Calculated properties

## TbOsGa3 (space group #221)
DFT (r2SCAN) results
principal EFG component V_zz at the Os site: 2.56 ×10²¹ V/m²
osmium electric field gradient (EFG) asymmetry parameter: 0.00
magnitude of the Os quadrupole coupling constant: 53.3 MHz
highest ν_NQR(Os): 26.6 MHz

## Ca2AuZn (space group P21/m)
DFT (r2SCAN) results
principal EFG component V_zz at the Au site: 13.4 ×10²¹ V/m²
gold electric field gradient (EFG) asymmetry parameter: 0.93
magnitude of the Au quadrupole coupling constant: 177 MHz
highest ν_NQR(Au): 101 MHz